Compound & Symmetry & Functional & Shear modulus G [GPa] & Modulus of elasticity [GPa] \\
\hline
CsTa12Ge3C6Cl6 & P-62m & r2SCAN & 29 & 77 \\
MgAl2SiP4 & I-42m & r2SCAN & 45 & 115 \\
potassium thulium zirconium selenide (KTmZrSe4) & Pnma & r2SCAN+rVV10 & 28 & 72 \\
Sc3ZrC2NHF & R3m & r2SCAN & 107 & 260 \\
titanium cobalt ruthenium boride (TiCoRu2B) & P4/mbm & r2SCAN & 138 & 352 \\
Ta9O21(AsO4) & I-4 & r2SCAN & 86 & 224 \\
thorium ruthenium germanide (ThRu2Ge2) & I4/mmm & r2SCAN & 78 & 202 \\
Pt3Cd7 & Imm2 & r2SCAN & 29 & 79 \\
intermetallic NiPt3Zn4 & P2/m & r2SCAN & 69 & 184 \\
ZnAl2As2Te & Pca2_1 & r2SCAN & 36 & 91 \\
L10 PtZn & - & PBEsol & 75 & 200 \\
BiCuOS & P4/nmm & r2SCAN+D4 & 40 & 106 \\
niobium ruthenium silicide (Nb11RuSi24) & C2 & r2SCAN & 121 & 295 \\
cesium yttrium fluoride (Cs3YF6) & Ia-3 & r2SCAN+rVV10 & 7 & 19 \\
strontium lutetium hafnium sulfide (SrLu2HfS6) & C2/m & r2SCAN+rVV10 & 24 & 60 \\
KTi6Nb3Pb3Sn2 & C2/m & r2SCAN+rVV10 & 20 & 53 \\
Cs2K2PdTe2Cl2 & Pbam & r2SCAN+rVV10 & 11 & 29 \\
cesium hafnium nitride (Cs3Hf12N16) & R-3m & r2SCAN+rVV10 & 44 & 120 \\
Hf2CP & P6_3/mmc & r2SCAN & 138 & 334 \\
Na2O2 & Cmce & PBEsol & 26 & 66 \\
intermetallic VFe3Co4 & Im-3m & r2SCAN & 119 & 298 \\
HfGeS & P4/nmm & r2SCAN+rVV10 & 91 & 224 \\
NaSrSc2Zn6 & R3m & r2SCAN+rVV10 & 21 & 52 \\
Ba2La8Al2Sb2O3 & P4/mmm & r2SCAN+rVV10 & 31 & 80 \\
lithium bismuth copper oxide (Li2BiCu4O8) & P2/c & r2SCAN & 20 & 55 \\
Gd3O(CO3)3(OH) & P31c & r2SCAN & 36 & 96 \\
NaLi2Sr8Cu2Si4I2Cl3 & R-3m & r2SCAN+rVV10 & 25 & 59 \\
Chevrel-phase ThMo6S8 & - & r2SCAN+rVV10 & 62 & 158 \\
BeReON2H & R3m & r2SCAN+rVV10 & 107 & 279 \\
MgVP4O12 & C2/c & r2SCAN+U & 45 & 111 \\
cesium hafnium rhodium antimonide (CsHf2Rh8Sb2) & P4/mmm & r2SCAN & 50 & 123 \\
PbZn(BO3)2 & R-3 & r2SCAN+rVV10 & 66 & 174 \\